According to r²SCAN, Hf$_{2}$Zr$_{2}$C in C2/m has a density of electronic states g(E) within roughly 0.4 eV on either side of the Fermi level of 0.711 states/eV per atom, a Voigt–Reuss–Hill shear modulus of 65.77 GPa, an isotropic Young's modulus in the Voigt–Reuss–Hill (VRH) scheme of 166.8 GPa, a Poisson's ratio (Hill) of 0.268, a polycrystalline longitudinal sound velocity of 4.663 km/s and a shear sound speed (polycrystalline) of 2.625 km/s.
According to PBEsol, the $\mathrm{Bi_{Pb}}$ defect in Sc$_{5}$Pb$_{3}$ in P6$_{3}$/mcm (1 out of 12) has a density of electronic states g(E) within roughly 0.4 eV on either side of the Fermi level of 0.793 states/eV per atom.
According to PBEsol, Ba$_{3}$Ti$_{2}$O$_{6}$ in I4/mmm has a density of electronic states g(E) within roughly 0.4 eV on either side of the Fermi level of 0.435 states/eV per atom, a Voigt–Reuss–Hill shear modulus of 54.70 GPa, an isotropic Young's modulus in the Voigt–Reuss–Hill (VRH) scheme of 140.6 GPa, an elastic constant C$_{11}$ of 204.6 GPa, an elastic constant C$_{12}$ of 105.4 GPa and an elastic constant C$_{13}$ of 61.92 GPa.
According to r²SCAN, Mo$_{2}$RuAl$_{5}$ in P4/mmm has a density of electronic states g(E) within roughly 0.4 eV on either side of the Fermi level of 0.621 states/eV per atom.